Calculations on CoAg (space group P3m1) (no spin) with LDA yield a density of states within about 0.2 eV of the Fermi energy of 1.879 states/eV per atom and a mean Fermi velocity ⟨v_F⟩ of 1.636 10⁵ m/s.

Calculations on PtAg (space group P4/mmm) with PBE yield a density of states within about 0.2 eV of the Fermi energy of 0.642 states/eV per atom, a G_VRH of 40.97 GPa, a polycrystalline Young's modulus (Hill) of 113.1 GPa, an elastic stiffness constant C11 of 270.8 GPa, an elastic stiffness constant C12 of 88.57 GPa and an elastic stiffness constant C13 of 127.6 GPa.